| Formula | Space group | Method | Remark | Energy of mixing from Cu2Bi2HfO4Se2 and Cu2Bi2HfO4S2 in the I4/mmm structure [meV/atom] |
|---|---|---|---|---|
| Cu4Bi4Hf2O8SeS3 | Amm2, #38 | DFT-HSE06 | doubtful: it includes the strain energy of another functional's geometry | 1.421 |
| Cu4Bi4Hf2O8Se3S | Amm2, #38 | DFT-HSE06 | doubtful: it includes the strain energy of another functional's geometry | 1.247 |